First-principles data

* GdSc2InO6 in P-3m1: r²SCAN (remark: doubtful: it includes the strain energy of another functional's geometry) ΔH_mix relative to GdScO3 (P-3m1) and ScInO3 (P-3m1) 13.85 meV/atom